First-principles data

crystal & symmetry & case & method & result \\
\hline
Si6CSn4Ge & No. 1 & - & BLYP & theoretical bandgap 0.00 eV \\
B19 TiPt & No. 51 & +1.5% uniaxial strain along [010] & SG4 & R(589 nm) 48.99 %; refractive index at 589 nm 3.351; optical constant k at λ = 589 nm 2.711; refractive index at 193 nm 1.512; optical constant k at λ = 193 nm 2.490 \\
Mo3WTe8 & No. 44 & - & rev-vdW-DF2 & formation enthalpy -0.21 eV per atom \\
Mn3Cu2IrSi6 & No. 12 & - & DFT-r2SCAN & K_0 217 GPa \\